DFT results

crystal	symmetry	case	theory	result	experimental value
Mo$_8$Nb$_2$Hf	C2/m	Pb dopant on a Nb site, Pb doping level: 25%	TM	density of states within about 0.4 eV of the Fermi level 0.661 states/eV per atom	-
alpha-HgS	-	-	HSE	theoretical widest gap near the Fermi level 2.255 eV; theoretical gap between filled and empty levels 2.255 eV	band gap = 2.0 eV (hexagonal, 300 K)
L21 AlCo$_2$Ti	-	Sr dopant on a Ti site, 1-in-8 replacement	r²SCAN	substitution energy 5.5 eV	-
cuprite Cu$_2$O	-	Pt dopant on a Cu site, 1-in-16 replacement	PET-OMat-S (machine-learned potential)	substitution energy 0.7 eV	-